Calculated properties

α-silicon nitride, boron dopant on a nitrogen site, 2a site, CN = 3 (Si), d_avg = 1.73 Å
functional: DD-RSH-CAM
nearest-neighbour B–N distance, charge state +2: 1.55 angstrom
B dopant offset from the lattice site at q = +2: 0.83 angstrom
nearest-neighbour B–N distance, charge state +1: 1.63 angstrom
B dopant offset from the lattice site at q = +1: 0.73 angstrom
nearest-neighbour B–N distance, charge state 0: 1.73 angstrom
B dopant offset from the lattice site at q = 0: 0.63 angstrom